First-principles data

We ran DFT-PBEsol on TiNi2MnO6 (space group No. 146) and found that its net magnetic moment μ is 0.10 μB per atom.